Q: What does r2SCAN give for orthorhombic ScSI [Pmmn, orthorhombic]?
A: The r2SCAN hole effective mass averaged in the layer plane is 0.37 m_0.

Task: estimate the derived from a calculation of effective masses (r²SCAN on HSE06+D3's structure, without spin-orbit coupling) result for PbFCl-type BiOBr.
Answer: r2SCAN hole effective mass averaged in the layer plane 0.75 m_0

Q: What does derived from a calculation of effective masses (r²SCAN on HSE06+D3's structure, without spin-orbit coupling) give for MoTe2 [R3m]?
A: The r2SCAN hole effective mass averaged in the layer plane is 1.02 m_0.

Task: estimate the derived from a calculation of effective masses (r²SCAN on HSE06+D3's structure, without spin-orbit coupling) result for orthorhombic BiSBr [Pmmn, orthorhombic].
Answer: r2SCAN hole effective mass averaged in the layer plane 0.73 m_0